DFT results

SiGe (Cm), (010) surface, 5.9 Å film, hydrogen-capped by HSE06@PBE -> electron affinity 2.95 eV